Computed values

Calculations on a Zn atom (bonded to 5 O; 3.77 Å from the defect) at interstitial H (charge +1; as a hydroxyl; nearest metals Zn at 2.5 Å, Zn at 2.6 Å, Zn at 2.6 Å, In at 2.7 Å and In at 3.2 Å) in amorphous InGaZnO4 of low density (5.24 g/cm³) with LAK on r2SCAN geometries (remark: such values missed their lab check; a learned potential made the glass; includes a lasting rearrangement of the glass) yield a ⁶⁷Zn NQCC (C_Q) of 18.6 MHz.
With HSE06 on r2SCAN geometries, we obtain for a Zn atom (bonded to 4 O; 3.34 Å from the defect) at an O vacancy (charge 0; the missing O was bonded to 4 Zn; nearest metals Zn at 1.5 Å, Zn at 1.8 Å, Zn at 1.9 Å, Zn at 3.2 Å and Zn at 3.3 Å) in a-InGaZnO (In:Ga:Zn = 1:1:4) (remark: such values missed their lab check; a learned potential made the glass) a ⁶⁷Zn NQCC (C_Q) of -35.9 MHz.
Calculations on a Zn atom (neighbours O at 1.93, 1.95 and 2.00 Å; H at 1.69 Å; nearest metal Zn at 2.85 Å; 1.69 Å from the defect) at an O vacancy holding one H (charge +1; as H on metal; the missing O was bonded to 2 In and 2 Zn; nearest metals Zn at 1.8 Å, In at 2.2 Å, In at 2.4 Å, Zn at 2.6 Å and Zn at 3.0 Å) in amorphous indium zinc oxide with an atomic In:Zn ratio of 1:3 with DFT (r2SCAN) (remark: such values missed their lab check; a learned potential made the glass) yield a ⁶⁷Zn NQCC (C_Q) of -17.4 MHz and a quadrupolar asymmetry parameter η_Q of 0.22.